Calculated properties

r2SCAN+rVV10 run on amorphous Si2N2O, reaction Si-O + HBr → Si-Br + H-O of one molecule with one Si-O bond, at one 1.6 Å bond picked as typical, with the attacked Si bonded to 3 O and 1 N, and the leaving O to 2 Si at an angle of 145° to the bond (remark: barely checked against measurements; a learned potential made the glass; other bonds change too; probably about 0.2 eV too low, to judge by coupled cluster on molecules; the attacked bond doesn't fully break) finished: energy of the activated complex relative to the free gas and the bare glass = 3.86 eV, ΔE‡ relative to the molecule's lowest minimum beside the bond = 1.00 eV
r2SCAN on r2SCAN+rVV10 geometries run on Si₃N₄ (amorphous, 4.3 NH₂ + 4.3 NH per nm²), surface Si atom (bonded to 3 N, and to N of the adsorbate; 1.3 Å below the adsorbate-free surface's top heavy atom) beside intact adsorbed ZrCp(NMe2)3, θ = 0.86 nm⁻² (remark: one small patch, and a learned potential made the glass; the surface is metastable, as it has a lower form; partly dissociated, with a bond stretched by over 18%; a bond of the surface opens) finished: initial-state Bader charge of Si (no core hole) = 3.06 e, final-state partial charge on Si from Bader analysis, including the charge of the core hole = 2.95 e
DFT (r2SCAN) run on As dangling bond (backed by one Al, one Ga and one In) with added Cl near the interface of Al2O3 on As-terminated In0.5Ga0.5As(001), bottom As-terminated (001) In₀.₅Ga₀.₅As/Al₂O₃ interface #2, site 0.8 Å into In₀.₅Ga₀.₅As (remark: one site in one model; the site was built around H, so may be tight; a lower structure may be missing; the passivant doesn't stay bonded at the defect; the defect moves or rebonds away from this site; not checked against measurements) finished: detachment energy of chlorine as a free atom, with the charge state staying at -1 = 2.96 eV
B2GP-PLYP-D3(BJ)//ωB97X-D3(BJ) run on the gas-phase dissociative ionization e⁻ + InMe(OMe)2 → InMe(OMe) + OCH3⁺ (rearranged) + 2 e⁻ (remark: not checked against measurements) finished: thermochemical threshold at 0 K = 10.25 eV
rev-vdW-DF2//r2SCAN+rVV10 run on ZrCl₄ adsorption on diamond(100)-(2 × 1) with both dimer atoms each bearing one H, 0.99 intact molecules per nm² (remark: not checked against measurements) finished: ΔE_ads (negative means binding) = -0.33 eV
DFT (r2SCAN) run on a-InGaZnO₄ at a low density of 5.53 g/cm³, O atom (bonded to 1 In and 2 Ga at 1.88 to 2.18 Å), non-defective cell, melt-quench realization 6 (remark: such values missed their lab check; a learned potential made the glass) finished: ¹⁷O quadrupole coupling C_Q (eQV_zz/h) = 3.97 MHz, electric-field-gradient (EFG) asymmetry η = 0.69
r2SCAN+rVV10 run on a 5-layer stack of MoS2 in AbA CaC AbA BaB AbA stacking, sites lettered from the bottom, anions in capitals (remark: not checked against measurements) finished: interlayer binding energy per unit area per interface = 22.24 meV/Å², out-of-plane potential difference (top minus bottom, in vacuum) = -1.1 mV, 2D polarization Pz (+z upward, normal to the layers) = -0.010 pC/m
r2SCAN+rVV10+SOC run on a vacancy of W in free-standing monolayer 2H-WS2 (remark: such values missed their lab check) finished: (+/0) level relative to the valence band maximum = -0.38 eV, (+/0) level's depth below the conduction band minimum = 2.09 eV, Fermi-level position of the +1/0 charge-state transition, with the vacuum level as zero = -6.10 eV, (0/-) level relative to the valence band maximum = 0.89 eV, (0/-) level's depth below the conduction band minimum = 0.82 eV, Fermi-level position of the 0/-1 charge-state transition, with the vacuum level as zero = -4.84 eV
LAK on r2SCAN geometries run on In-Ga-Zn oxide (amorphous, 1:4:1 metal atomic ratio), O atom (bonded to 2 Ga and 1 Zn; 3.19 Å from the defect) at an O vacancy (charge 0; the missing O was bonded to 3 Ga; nearest metals Ga at 1.6 Å, Ga at 1.7 Å, Ga at 2.4 Å, Ga at 2.8 Å and Ga at 3.2 Å) (remark: such values missed their lab check; a learned potential made the glass) finished: ¹⁷O quadrupole coupling C_Q (eQV_zz/h) = 3.22 MHz
DFT (r2SCAN) run on Pt (#225), Nᵢ, ground-state site, N–Pt coordination number 4, nitrogen uptake from NH₃ with H₂ evolution (remark: this method missed its lab check on heats of solution; run without spin, though r2SCAN would give the crystal moments) finished: solution energy without ZPE correction = 2.96 eV, dissolution energy including zero-point vibrational energy = 2.57 eV
PBE0-D3(BJ) run on gaseous [LaPh3]2 finished: min. d(La-C) (central atom–ligand) = 2.458 Å, longest La-C bond length, centre to ligand = 2.956 Å, intrinsic atomic orbital charge on the central La = 0.99 e, q(La) of the central atom from Bader analysis = 1.92 e, d(M···M), M = central atom = 4.368 Å
r2SCAN ΔSCF on r2SCAN+rVV10 geometries run on silanol-terminated α-quartz SiO₂(0001) slab (geminal SiOH: 9.7 nm⁻²), F atom (bonded to B; one of 3 alike) of intact adsorbed BF3, θ = 0.70 nm⁻² (remark: not checked against measurements) finished: F 1s binding energy minus that of F bonded to B in gaseous BF₃ = -2.89 eV, initial-state component of the F 1s binding energy shift with respect to F bound to B in gaseous BF₃ = -1.58 eV, F 1s final-state shift (screening part only) vs. B-bonded F in BF₃(g) = -1.31 eV
RPBE//rev-vdW-DF2 run on the reaction SiCl3OCH(CH2N(CH3)2)(CH3)* → SiCl2OCH(CH2N(CH3)2)(CH3)* + Cl* on Ni/Si-terminated NiSi(111) (remark: not checked against measurements) finished: surface reaction energy ΔE, each adsorbate in its own cell = -0.82 eV
PW6B95-D3(BJ)//ωB97X-D3(BJ) run on the gas-phase abstraction Ru(dmpd)2 + CH3 → Ru(CH3C(CH2)CHC(CH2)CH2)(dmpd) + CH4, dmpd: 2,4-dimethylpentadienyl (remark: the same calculation in ωB97M-V missed its lab check on activation energies) finished: activation enthalpy at 298 K relative to the separated reactants on the doublet surface = 30.9 kJ/mol
RPBE on r2SCAN+rVV10 geometries run on one molybdenum atom on an unsupported 1T-phase PtS₂ monolayer with one sulfur vacancy on the upper side (remark: the same calculation in r2SCAN+rVV10 missed its lab check; a lower state that displaces an atom of the sheet isn't counted) finished: −ΔE_ads at the most stable site, relative to the free atom = 3.65 eV, most favorable site energy, adatom on the perfect sheet as reference = -1.85 eV
B2GP-PLYP-D3(BJ)//ωB97X-D3(BJ) run on dissociative ionization of gas-phase GaCl₂(PH₃) by electron impact to give GaCl(PH₃)⁺ + Cl + 2e⁻ (remark: not checked against measurements) finished: thermochemical threshold at 0 K = 10.55 eV
DFT (r2SCAN) run on In-Ga-Zn oxide (amorphous, 4:1:1 metal atomic ratio), O atom (bonded to 4 In; to 3 In without the defect; 2.82 Å from the defect) at interstitial H (charge -1; as H on metal; nearest metals Zn at 1.7 Å, In at 2.3 Å, In at 2.4 Å, In at 2.5 Å and In at 3.0 Å) (remark: such values missed their lab check; a learned potential made the glass; usually not the lowest form at this charge; includes a lasting rearrangement of the glass) finished: ¹⁷O quadrupole coupling C_Q (eQV_zz/h) = -3.05 MHz, electric-field-gradient (EFG) asymmetry η = 0.53
HISS run on N on O's site in amorphous In-Zn oxide (In:Zn = 1:1), at an O site originally bonded to Zn at 1.92 Å, Zn at 1.96 Å, Zn at 2.04 Å, In at 2.21 Å (remark: a learned potential made the glass; not checked against measurements, and a related check on crystals missed; one site in one model; includes a lasting rearrangement of the glass) finished: (+/-) level's depth below the conduction band minimum = 0.44 eV, (+/-) level relative to the valence band maximum = 2.40 eV
RPBE//rev-vdW-DF2 run on cleavage of hydrogen from surface-bound MoO(OH)Br₂, with MoO₂Br₂ and H both staying adsorbed, on Mo₃Si(110) terminated by silicon finished: activation energy (Ea) relative to the adsorbed reactant state = 1.37 eV
ωB97M(2)//PBE0-D3(BJ) run on gas-phase reaction BH3(PMe3) → BH3 + PMe3 (remark: this method missed its lab check) finished: reaction enthalpy for bond cleavage at 298 K = 162.6 kJ/mol
DD-RSH-CAM run on ferroelectric orthorhombic HfO₂, Ag_{Hf} finished: minimum stable charge q_min = -3 e
r2SCAN-D4//rev-vdW-DF2 run on solid Sn(C10H18P2) (C10H18P2 has SMILES CC(C)(C)C1=PC(C(C)(C)C)=P1), molecular solid, C2/c, 2 f.u. per primitive cell (remark: the same calculation in rev-vdW-DF2 missed its lab check on differences between like compounds) finished: sublimation energy excluding zero-point and thermal contributions = 92.1 kJ/mol, sublimation enthalpy ΔH_sub at 298 K = 89.0 kJ/mol, D4 London dispersion contribution to the sublimation energy (no vibrations) = 63.8 kJ/mol
r2SCAN+rVV10 run on bare Ru(0001), reaction Hf(NMe2)4 → Hf(NMe2)3* + NMe2* (Hf(NMe2)4 = tetrakis(dimethylamido)hafnium) at a full inhibitor layer of iodoethane (bound by EtI → C2H4* + I* + ½ H2; 2.5 per nm²), less one molecule per cell,, 1.57 nm² cell (remark: the inhibitors move aside, over an unknown barrier) finished: Bader net atomic charge of the reacting Hf at the saddle point = 2.29 e, Bader net atomic charge of the reacting N at the saddle point = -1.08 e
HSE06 on r2SCAN geometries run on Si (#227), Si vacancy in the core of the 90° partial dislocation of Shockley type, Burgers vector 1/6⟨112⟩, line along ⟨110⟩, glide plane (111), core structure: glide set, with the double-period reconstruction, one defect per 15.4 Å of line (remark: not checked against measurements) finished: thermodynamically stable defect charge state at the core, midgap Fermi level = 0.00 e, ground-state charge of the defect in bulk material away from the dislocation, EF at the middle of the band gap = 0.00 e, +2/+1 charge-state transition energy in the bulk crystal, away from the dislocation, referenced to the bulk valence band edge = 0.08 eV, +1/0 charge-state transition energy in the bulk crystal, away from the dislocation, referenced to the bulk valence band edge = 0.12 eV, 0/-1 charge-state transition energy in the bulk crystal, away from the dislocation, referenced to the bulk valence band edge = 0.79 eV, -1/-2 charge-state transition energy in the bulk crystal, away from the dislocation, referenced to the bulk valence band edge = 0.94 eV